Simulation summary

Task: estimate the PET-MAD-S 1.6 (machine-learned potential) result for cubic PdCu4Sn (space group F-43m).
Answer: formation energy per atom -0.06 eV atom⁻¹